{"formula": "AlCl3 on the Si(100)-(2×1):H surface, one H on every dimer atom", "case": "undissociated, 0.85 molecules/nm²", "xc": "HSE06-D3//r²SCAN+rVV10", "remark": "not checked against measurements", "adsorption energy (against half a free Al2Cl6 molecule) [eV]": -0.21}
{"formula": "clean AlN(0001)-(2×2) surface with Al adatoms", "case": "reaction GaH(g) → GaH* (adsorption of a growth species), 1.00 nm² surface cell", "xc": "HSE06-D3(BJ)//r²SCAN+rVV10", "remark": "not checked against measurements; includes a rearrangement of the surface", "adsorption energy (negative if bound) [eV]": -3.19}
{"formula": "AlCl3 adsorbed on diamond(111), with one H on each top C atom", "case": "coverage 1.14 per nm², intact", "xc": "RPBE-D3//r²SCAN+rVV10", "remark": "not checked against measurements", "adsorption energy (against half a free Al2Cl6 molecule) [eV]": 0.12}
{"formula": "AlMe2Cl adsorbed on α-cristobalite SiO2(101) with 2.4 OSiMe3 and 2.4 OH per nm²", "case": "undissociated, 0.61 molecules/nm²", "xc": "r²SCAN+rVV10", "remark": "not checked against measurements; distant slab atoms move, so it may depend on the cell's size; one of several forms of this termination", "adsorption energy (against half a free [AlMe2Cl]2 molecule) [eV]": -0.50}